Computed values

r²SCAN+rVV10 shifted to the HSE06 gap predicts that Cs3TlTh2Te6 (C2/m) has a computed absorption onset energy minus bandgap of 0.81 eV, a direct optical absorption onset E_onset at 10 μm⁻¹ of 2.31 eV, a direct contribution to the absorption coefficient at 589 nm of 0.64 per μm and a limiting efficiency of a 0.5-micrometre-thick solar cell based on the direct absorption spectrum of 14.4 %.

r²SCAN predicts that YSc2Al3 (P4/mmm) has an occupation n_4d per Y atom of 2.3, an occupied Y 4d band centre relative to E_F of -2.18 eV, an occupation n_3d per Sc atom of 2.0, an occupied Sc 3d band centre relative to E_F of -1.93 eV, an occupation n_3p per Al atom of 2.3 and an occupied Al 3p band centre relative to E_F of -2.64 eV.

HSE06 predicts that LiVO(PO4) (Pnma, orthorhombic) has a computed E_g of 3.40 eV.

r²SCAN+rVV10 predicts that C10H8BrNO3 (P21, monoclinic) has a zz component of the N electric-field-gradient tensor in its principal axis system of 3.04 ×10²¹ V/m², a η of the EFG at N of 0.28, a N quadrupolar coupling constant C_Q (absolute value) of 1.50 MHz, a highest-frequency N NQR line of 1.23 MHz, a zz component of the Br electric-field-gradient tensor in its principal axis system of 79.2 ×10²¹ V/m² and a η of the EFG at Br of 0.11.

r²SCAN+U predicts that ordered Na1.5Li0.5MnO3 (C2/m, monoclinic) has an effective electron mass at 3° to the [101] direction of 2.5 m_0, an electron effective mass m_e* along the b direction of 2.6 m_0 and an effective electron mass at 6° to the [10−1] direction of 7.0 m_0.

r²SCAN predicts that Sr8Pt2Au (C2/m, monoclinic) has a bulk elastic modulus of 23 GPa.

r²SCAN+rVV10 predicts that C6H18AsCl2NSi2 (P-1) has a ΔE_hull of 91 meV per atom, a crystal binding energy relative to isolated atoms of 3.94 eV/atom and a mass per unit volume of 1.52 g/cm3.

r²SCAN+rVV10 predicts that K2SrCdBiSb (Pmc21, orthorhombic) has a zz component of the Sr electric-field-gradient tensor in its principal axis system of 1.91 ×10²¹ V/m², a η of the EFG at Sr of 0.22, a Sr quadrupolar coupling constant C_Q (absolute value) of 14.1 MHz, a highest-frequency Sr NQR line of 2.33 MHz, a zz component of the Cd electric-field-gradient tensor in its principal axis system of -5.19 ×10²¹ V/m² and a η of the EFG at Cd of 0.81.

r²SCAN+rVV10 predicts that C18H54B2P2Si4 (P-1) has a zz component of the B electric-field-gradient tensor in its principal axis system of 0.99 ×10²¹ V/m², a η of the EFG at B of 0.17, a B quadrupolar coupling constant C_Q (absolute value) of 0.971 MHz, a highest-frequency B NQR line of 0.488 MHz, a zz component of the P electric-field-gradient tensor in its principal axis system of -8.15 ×10²¹ V/m² and a η of the EFG at P of 0.05.

r²SCAN gives Sr2LaGaO5 (Fmmm) a 11 component of the elastic stiffness tensor in Voigt notation of 157 GPa, a 12 component of the elastic stiffness tensor in Voigt notation of 58.1 GPa, a 13 component of the elastic stiffness tensor in Voigt notation of 78.4 GPa, a 22 component of the elastic stiffness tensor in Voigt notation of 187 GPa, a 23 component of the elastic stiffness tensor in Voigt notation of 79.5 GPa and a 33 component of the elastic stiffness tensor in Voigt notation of 201 GPa.

r²SCAN gives W4B3 (C2/m, monoclinic) a bulk elastic modulus of 331 GPa.

r²SCAN predicts that BaRhPtGe2 (I-4m2, tetragonal) has a d_NN(Pt–Ge) of 2.47 Å, a d_NN(Rh–Ge) of 2.47 Å and a d_NN(Ba–Ge) of 3.46 Å.

r²SCAN predicts that YMgAl (P-62m) has a d_NN(Mg–Al) of 2.86 Å and a d_NN(Y–Al) of 3.15 Å.

r²SCAN+rVV10 gives CdInAlTeSe3 (P1) a formation energy of -0.75 eV/atom.

r²SCAN predicts that ScTiNiCu (F-43m, cubic) has a reflectance trough wavelength of 550 nm and a dip reflectivity R_dip of 33 %.

r²SCAN+U gives NaCu2UBr8 (P-1, triclinic) a Cu-projected spin moment magnitude from a calculation with spin-orbit coupling of 0.32 μB and a U-projected spin moment magnitude from a calculation with spin-orbit coupling of 1.81 μB.

r²SCAN+rVV10 predicts that Cs4PbO4 (P21/c, monoclinic) has an n-type DOS effective mass of 0.53 m_0, a 300 K effective density of conduction-band states N_C of 9.6e+18 cm⁻³, an energy separation between the two lowest conduction bands of 0.56 eV, an effective mass of holes of 18 m_0, a hole density-of-states effective mass of 9.4 m_0 and a valence band effective density of states N_v at 300 K of 7.3e+20 cm⁻³.

r²SCAN gives ZrZnSb2 (Amm2, orthorhombic) a ρλ product along the least favorable axis of 18.1 ×10⁻¹⁶ Ω m².

r²SCAN gives Ag2Au8Al (C2/m, monoclinic) an ε_2 at 3 eV excluding the intraband (Drude) term of 7.8 and an ε_2 at 5 eV excluding the intraband (Drude) term of 4.3.

r²SCAN predicts that FePS (P2/m, monoclinic) has an ε_2 at 3 eV excluding the intraband (Drude) term of 25 and an ε_2 at 5 eV excluding the intraband (Drude) term of 12.

r²SCAN+rVV10 gives ordered Mg0.75Hg0.25Se (P-43m, cubic) an energy offset between the first and second valence bands of 0.00 eV.

r²SCAN predicts that NaTl3W2O8 (P-3m1) has a mean Bader basin volume V_Bader of Na of 8.7 Å^3, a mean Bader basin volume V_Bader of Tl of 28.0 Å^3, a mean Bader basin volume V_Bader of W of 11.3 Å^3 and a mean Bader basin volume V_Bader of O of 17.0 Å^3.

r²SCAN predicts that Cs2ScU3O12 (R-3m, rhombohedral) has an occupation n_5p per Cs atom of 5.9, an occupied Cs 5p band centre relative to E_F of -6.72 eV, an occupation n_3d per Sc atom of 1.1, an occupied Sc 3d band centre relative to E_F of -2.79 eV, an occupation n_6d per U atom of 1.7 and an occupied U 6d band centre relative to E_F of -3.13 eV.

r²SCAN predicts that SrPtN (P42/mmc, tetragonal) has a formation energy of -0.82 eV/atom.

r²SCAN gives La2AgAu3Ge4 (P-4m2, tetragonal) a La 5d contribution to N(E_F) in states per eV per La atom of 0.43, a La 4f contribution to N(E_F) in states per eV per La atom of 0.087, an Ag 4d contribution to N(E_F) in states per eV per Ag atom of 0.070, an Au 5d contribution to N(E_F) in states per eV per Au atom of 0.095, a Ge 4s contribution to N(E_F) in states per eV per Ge atom of 0.030 and a Ge 4p contribution to N(E_F) in states per eV per Ge atom of 0.29.

r²SCAN predicts that Sr2MgSn2 (C2/m) (remark: metallic, and in good metals electrons carry most of the heat) has a B/G ratio of 1.38, a longitudinal sound velocity v_L of 4.01 km/s, a shear sound velocity of 2.44 km/s, a mean acoustic wave velocity of 2.70 km/s, a Debye characteristic temperature of 253 K and a glass limit of κ_lat of 0.49 W/mK.

r²SCAN predicts that Ca2Ir2Sn (Immm, orthorhombic) has an ε_2 at 3 eV excluding the intraband (Drude) term of 13 and an ε_2 at 5 eV excluding the intraband (Drude) term of 6.0.

r²SCAN predicts that NiAl2 (I4/mcm, tetragonal) has a ρλ product along the least favorable axis of 15.4 ×10⁻¹⁶ Ω m².

r²SCAN+rVV10 predicts that C4H14O8P2Zn (C2/c, monoclinic) has a rigidity modulus of 10.0 GPa, a Young's modulus E of 25.9 GPa, a Poisson ratio of 0.29, a mass per unit volume of 1.94 g/cm3, a bulk modulus (K) of 16.1 GPa and a Ranganathan–Ostoja-Starzewski anisotropy index of 5.1.

r²SCAN gives ScZrAuIn (P4mm, tetragonal) a Zr quadrupolar coupling constant C_Q (absolute value) of 17.4 MHz, a highest-frequency Zr NQR line of 5.22 MHz, a zz component of the In electric-field-gradient tensor in its principal axis system of -12.9 ×10²¹ V/m², a η of the EFG at In of 0.00, an In quadrupolar coupling constant C_Q (absolute value) of 241 MHz and a highest-frequency In NQR line of 40.1 MHz.

HSE06 predicts that Fr3H2Br (P-3m1, trigonal) has a computed E_g of 3.27 eV.

r²SCAN gives Pr5Rh4Sn10 (P4/mbm, tetragonal) a density of electronic states at ε_F of 0.46 per eV per atom.